EAM (force field) predicts that the (001) face of Fe (iron) (space group Fm3̄m) (3.4 Å film) has a γ_surf of 1.6 J/m2. In the lab, Fe (phase not stated) shows a mean surface energy of 2 J/m² (solid, at elevated temperature). HSE06 predicts that a sheet of ordered Bi₂S₁.₅Te₁.₅ (space group C2/m) (1 layer) has a CBM depth below vacuum of 4.9 eV. PBEsol predicts that S substituting for Sb in In2PSb (space group R3m) (1 in 7) has a lattice parameter a of 4.357 Å, a lattice constant c of 21.50 Å, an average of the 4 shortest interatomic distances from the doping site of 2.642 Å and a relative change in volume per atom of -1.334 %. PBEsol predicts that Zn substituting for In (site 4 of 6) in In3As2Sb (space group P1) (1 in 12) has an energy of substitution of 0.3 eV. r²SCAN+D3(BJ) gives a sheet of BiSbTe₃ (space group R3m) (1 layer) (remark: doubtful) a VBM depth below vacuum of 5.3 eV. r2SCAN gives the (112̄0) ordered PbS₀.₅Se₀.₅ surface (space group R3̄m) (8.6 Å film) a CBM depth below vacuum of 3.4 eV. PBE gives the (110) indium antimonide-I surface (11.7 Å film) a VBM depth below vacuum of 4.5 eV. In the lab, the (110) surface of InSb (F-43m) shows an ionisation energy of 4.77 eV (single crystal, (110) face, 300 K, p-type, 5e14 cm-3, photoelectric emission). r2SCAN predicts that a substitutional aluminum impurity at the zinc site (Al_Zn) (site 3 of 3) in Zn₃CoO₄ (space group Pm) (1 in 12) has a total spin magnetic moment of the cell of 0.000 Bohr magnetons and a largest atomic spin magnetic moment of 2.365 Bohr magnetons. PBE predicts that the (100) ordered PtGe₀.₅Si₀.₅ surface (space group Pmma) (9.9 Å film) has a γ_surf of 0.5 J/m2. PBEsol predicts that the (111) fcc palladium surface (6.8 Å film) (remark: doubtful: it includes the strain energy of another functional's geometry) has a γ_surf of 1.8 J/m2. When Pd (fcc, Fm-3m) is measured, the mean surface energy is 2.1 J/m². WC predicts that a neutral selenium-on-indium antisite (Se_In) (site 3 of 4) in ordered InTe₀.₂₅Se₀.₅S₀.₂₅ (space group P3m1) (32-atom cell, from the pure elements) (remark: doubtful: it includes the strain energy of another functional's geometry) has a formation enthalpy of 1.2 eV. MACE-MPA-0 (machine-learned potential) predicts that a neutral zinc-on-phosphorus antisite (Zn_P) in ZnK₄P₂ (space group R3̄m) (28-atom cell, from the pure elements) has a formation enthalpy of 2.3 eV.